Calculated properties

Formula	System	Method	Remark	Result
clean (110) surface of tungsten	tetrakis(dimethylamido)zirconium adsorbed on a full inhibitor layer of (dimethylamino)trimethylsilane (bound by SiMe3(NMe2) → SiC5H14N* + ½ H2; 2.0 per nm²), less one molecule per cell,, 1.48 nm² supercell	transition-state theory on optB88-vdW//r2SCAN+rVV10	not checked against measurements; with estimated vibrations	Arrhenius activation energy for molecular desorption (250 °C) 1.96 eV; log10 of the rate constant for non-dissociative desorption in s⁻¹ at 150 °C 0.7; log10 of the rate constant for non-dissociative desorption in s⁻¹ at 250 °C 5.2; log10 of the rate constant for non-dissociative desorption in s⁻¹ at 350 °C 8.2
amorphous SiO2 with 4.1 OH per nm²	tetrakis(dimethylamido)hafnium adsorbed on a full inhibitor layer of butyltrihydroxysilane (bound by Si(nBu)(OH)3 + H* → SiC4H11O2* + H2O; 2.8 per nm²), less one molecule per cell,, 1.45 nm² cell	transition-state theory on optB88-vdW//r2SCAN+rVV10	not checked against measurements; a better pose may have been missed; one patch of a glass that a learned potential made; the slab has a lower form; with estimated vibrations	Arrhenius activation energy for molecular desorption (250 °C) 1.15 eV; log10 of the rate constant for non-dissociative desorption in s⁻¹ at 150 °C 8.6; log10 of the rate constant for non-dissociative desorption in s⁻¹ at 250 °C 11.2; log10 of the rate constant for non-dissociative desorption in s⁻¹ at 350 °C 13.0
clean (110) surface of molybdenum	H2 adsorbed, 1.12 nm² supercell	transition-state theory on optB88-vdW//r2SCAN+rVV10	not checked against measurements	Arrhenius activation energy for molecular desorption (250 °C) 0.30 eV; log10 of the rate constant for non-dissociative desorption in s⁻¹ at 150 °C 10.9; log10 of the rate constant for non-dissociative desorption in s⁻¹ at 250 °C 11.6; log10 of the rate constant for non-dissociative desorption in s⁻¹ at 350 °C 12.1; log10 of the rate constant for non-dissociative desorption in s⁻¹ at 450 °C 12.4
bare Ru(0001)	H2O adsorbed on a full inhibitor layer of hexanethiol (bound by HexSH → C6H13S* + ½ H2; 5.7 per nm²), 1.57 nm² cell	transition-state theory on r2SCAN+rVV10	this method missed its lab check on layers' densities and losses	Arrhenius activation energy for molecular desorption (250 °C) 0.27 eV; log10 of the pre-exponential factor for molecular desorption in s⁻¹ at 250 °C 15.3; log10 of the rate constant for non-dissociative desorption in s⁻¹ at 150 °C 12.1; log10 of the rate constant for non-dissociative desorption in s⁻¹ at 250 °C 12.7; log10 of the rate constant for non-dissociative desorption in s⁻¹ at 350 °C 13.1
amorphous HfO2 with 6.7 OH per nm²	H2O adsorbed on a full inhibitor layer of chlorotrimethylsilane (bound by SiMe3Cl + H* → SiC3H9* + HCl; 2.5 per nm²), 1.19 nm² cell	transition-state theory on r2SCAN+rVV10	this method missed its lab check on layers' densities and losses; one patch of a glass that a learned potential made	Arrhenius activation energy for molecular desorption (250 °C) 0.91 eV; log10 of the pre-exponential factor for molecular desorption in s⁻¹ at 250 °C 16.5; log10 of the rate constant for non-dissociative desorption in s⁻¹ at 150 °C 5.7; log10 of the rate constant for non-dissociative desorption in s⁻¹ at 250 °C 7.8; log10 of the rate constant for non-dissociative desorption in s⁻¹ at 350 °C 9.2; log10 of the rate constant for non-dissociative desorption in s⁻¹ at 450 °C 10.2
amorphous TiO2 with 4.1×10¹⁴ OH/cm²	butanal adsorbed, 1.46 nm² supercell	transition-state theory on HSE06-D3(BJ)//r2SCAN+rVV10	not checked against measurements; one patch of a glass that a learned potential made	Arrhenius activation energy for molecular desorption (250 °C) 1.11 eV; log10 of the rate constant for non-dissociative desorption in s⁻¹ at 150 °C 4.5; log10 of the rate constant for non-dissociative desorption in s⁻¹ at 250 °C 7.1; log10 of the rate constant for non-dissociative desorption in s⁻¹ at 350 °C 8.8; log10 of the rate constant for non-dissociative desorption in s⁻¹ at 450 °C 10.0
clean (100) surface of TiN	MoO2Cl2 adsorbed on a full inhibitor layer of bis(dimethylamino)dimethylsilane (bound by SiMe2(NMe2)2 → SiC4H12N* + C2H6N*; 1.1 per nm²), less one molecule per cell,, 1.78 nm² supercell	transition-state theory on rev-vdW-DF2//r2SCAN+rVV10	not checked against measurements; its electronic state is in doubt; with estimated vibrations	Arrhenius activation energy for molecular desorption (400 °C) 4.34 eV; log10 of the rate constant for non-dissociative desorption in s⁻¹ at 250 °C -22.8; log10 of the rate constant for non-dissociative desorption in s⁻¹ at 400 °C -13.4; log10 of the rate constant for non-dissociative desorption in s⁻¹ at 550 °C -7.5
amorphous Al2O3 with 7.2×10¹⁴ OH/cm²	MoO2Cl2 adsorbed on a full inhibitor layer of 1,2-ethanedithiol (bound by ethanedithiol + OH* → C2H5S2* + H2O; 2.7 per nm²), less one molecule per cell,, 1.11 nm² supercell	transition-state theory on rev-vdW-DF2//r2SCAN+rVV10	not checked against measurements; one patch of a glass that a learned potential made; the slab has a lower form; with estimated vibrations	Arrhenius activation energy for molecular desorption (400 °C) 1.31 eV; log10 of the rate constant for non-dissociative desorption in s⁻¹ at 250 °C 6.1; log10 of the rate constant for non-dissociative desorption in s⁻¹ at 400 °C 9.0; log10 of the rate constant for non-dissociative desorption in s⁻¹ at 550 °C 10.7
NH2/NH-terminated amorphous Si3N4 (4.3 NH2/nm², 4.3 NH/nm²)	RuO4 adsorbed on a full inhibitor layer of butylamine (bound by BuNH2 → C4H11N*; 1.7 per nm²), less one molecule per cell,, 1.16 nm² supercell	transition-state theory on optB88-vdW//r2SCAN+rVV10	not checked against measurements; a better pose may have been missed; one patch of a glass that a learned potential made; the adsorbed precursor is ionized, so this holds only at about one per cell; the slab has a lower form; with estimated vibrations	Arrhenius activation energy for molecular desorption (250 °C) 0.91 eV; log10 of the rate constant for non-dissociative desorption in s⁻¹ at 150 °C 4.5; log10 of the rate constant for non-dissociative desorption in s⁻¹ at 250 °C 6.6; log10 of the rate constant for non-dissociative desorption in s⁻¹ at 350 °C 8.0
clean (0001) surface of cobalt	HfCl4 adsorbed on a full inhibitor layer of aniline (bound by aniline → C6H6N* + ½ H2; 2.0 per nm²), less one molecule per cell,, 1.47 nm² supercell	transition-state theory on r2SCAN+rVV10	not checked against measurements; with estimated vibrations	Arrhenius activation energy for molecular desorption (250 °C) 2.47 eV; log10 of the pre-exponential factor for molecular desorption in s⁻¹ at 250 °C 17.5; log10 of the rate constant for non-dissociative desorption in s⁻¹ at 150 °C -12.0; log10 of the rate constant for non-dissociative desorption in s⁻¹ at 250 °C -6.3; log10 of the rate constant for non-dissociative desorption in s⁻¹ at 350 °C -2.5
bare Cu(111)	tricarbonyl(1,3-cyclohexadiene)ruthenium adsorbed, 0.88 nm² cell	transition-state theory on r2SCAN+rVV10	a lower, reacted state exists	Arrhenius activation energy for molecular desorption (250 °C) 1.11 eV; log10 of the pre-exponential factor for molecular desorption in s⁻¹ at 250 °C 18.4; log10 of the rate constant for non-dissociative desorption in s⁻¹ at 150 °C 5.2; log10 of the rate constant for non-dissociative desorption in s⁻¹ at 250 °C 7.7; log10 of the rate constant for non-dissociative desorption in s⁻¹ at 350 °C 9.4; log10 of the rate constant for non-dissociative desorption in s⁻¹ at 450 °C 10.6
hydroxylated monoclinic ZrO2 (-111) surface with a bridging OH density of 4.5 nm⁻²	H2 adsorbed on a full inhibitor layer of acetic acid (bound by AcOH + OH* → C2H3O2* + H2O; 4.5 per nm²), 1.33 nm² supercell	transition-state theory on optB88-vdW//r2SCAN+rVV10	r2SCAN+rVV10 missed its lab check on layers' densities and losses	Arrhenius activation energy for molecular desorption (250 °C) 0.13 eV; log10 of the rate constant for non-dissociative desorption in s⁻¹ at 150 °C 12.4; log10 of the rate constant for non-dissociative desorption in s⁻¹ at 250 °C 12.7; log10 of the rate constant for non-dissociative desorption in s⁻¹ at 350 °C 12.9; log10 of the rate constant for non-dissociative desorption in s⁻¹ at 450 °C 13.0
wurtzite-structure (B4) CoO(0001) with 5.7 bridging OH per nm², standing in for the native oxide of cobalt	bis(cyclopentadienyl)ruthenium adsorbed, 1.40 nm² supercell	transition-state theory on HSE06-D3(BJ)//r2SCAN+rVV10	not checked against measurements	Arrhenius activation energy for molecular desorption (250 °C) 0.67 eV; log10 of the rate constant for non-dissociative desorption in s⁻¹ at 150 °C 8.3; log10 of the rate constant for non-dissociative desorption in s⁻¹ at 250 °C 9.8; log10 of the rate constant for non-dissociative desorption in s⁻¹ at 350 °C 10.9; log10 of the rate constant for non-dissociative desorption in s⁻¹ at 450 °C 11.6